Simulation summary

HgZnSSe [P3m1], point defect Sb_Se, sublattice concentration 1/9 by PBEsol -> a 4.070 angstrom, cell length c 6.732 angstrom, ⟨dNN⟩ (dopant site, 4-fold coordination) 2.596 angstrom, relative change in volume per atom 1.025 %
SnSb2Te4, Bi substituting for Sn in a sheet, under +1% of biaxial strain in its plane, 1 in 4 by PBEsol -> a 4.322 angstrom, height difference Δz between the highest and lowest atoms 10.91 angstrom, ⟨dNN⟩ (dopant site, 6-fold coordination) 3.144 angstrom, per-atom area change ΔA/A0 0.000 %
WMo3S8 [Cm] by r2SCAN+D3(BJ) -> a 6.339 angstrom, unit cell dimension b 24.68 angstrom, cell length c 3.169 angstrom
W3MoO12 [P4], V substituting for W (site 1 of 3), 1 in 6 by PBEsol -> a 5.263 angstrom, cell length c 7.949 angstrom, ⟨dNN⟩ (dopant site, 5-fold coordination) 1.826 angstrom, relative change in volume per atom 1.863 %
SiGe [P-1], P substituting for Si (next to 1 Ge and 3 Si), 1 in 16 by PBEsol -> a 3.925 angstrom, unit cell dimension b 6.798 angstrom, cell length c 6.783 angstrom, ⟨dNN⟩ (dopant site, 4-fold coordination) 2.363 angstrom, relative change in volume per atom -0.552 %
BiSb3Te6, 2D sheet by PBEsol -> a 4.260 angstrom, unit cell dimension b 7.385 angstrom, height difference Δz between the highest and lowest atoms 7.414 angstrom
Ti [Cmmm], ε_biaxial = +3%, strain plane (10-10) by PBE -> a 4.717 angstrom, unit cell dimension b 7.774 angstrom, cell length c 2.916 angstrom
BiSbSe3 [R3m], Sn substituting for Sb, 1 in 7 by PBE+D3(BJ) -> a 4.080 angstrom, cell length c 28.37 angstrom, ⟨dNN⟩ (dopant site, 6-fold coordination) 2.911 angstrom, relative change in volume per atom -0.333 %
CdZnTe2 [P-4m2] by PBEsol -> a 4.427 angstrom, cell length c 6.321 angstrom
RuCoNi [P3m1], point defect Au_Ru, 11.1% Au substitution by PBE -> a 2.609 angstrom, cell length c 6.222 angstrom, ⟨dNN⟩ (dopant site, 12-fold coordination) 2.646 angstrom, relative change in volume per atom 1.499 %
Li3NbS4 [P-43m], point defect Ga_Li, 4.17% Ga substitution by r2SCAN -> a 6.096 angstrom, ⟨dNN⟩ (dopant site, 4-fold coordination) 2.539 angstrom, relative change in volume per atom 1.548 %
WTiTe4 [P-6m2], point defect Bi_Te (next to 3 Ti), 25% Bi substitution by rev-vdW-DF2 -> a 3.528 angstrom, cell length c 14.63 angstrom, ⟨dNN⟩ (dopant site, 3-fold coordination) 3.057 angstrom, relative change in volume per atom 0.408 %